1. L12 PtNi3 (Pm-3m): MS1 density of states within about 0.4 eV of the Fermi energy 1.011 states/eV per atom, spin polarization near the Fermi level -67.91 %, maximum site-projected spin moment 0.949 Bohr magnetons
2. Cs₂IrFCl₅ (I4mm), neutral native fluorine interstitial (Fᵢ), 36-atom cell: DFT (PBEsol) density of states within about 0.4 eV of the Fermi energy 0.585 states/eV per atom, spin polarization near the Fermi level -29.75 %, net spin magnetisation per cell 2.993 Bohr magnetons, maximum site-projected spin moment 0.538 Bohr magnetons